DFT-PBEsol gives K4PtNi (R-3m) (-1% uniaxial strain along [1-100]) an energy relative to the unstrained cell of 0.152 meV/atom and a uniaxial stress, positive in tension of -0.132 GPa.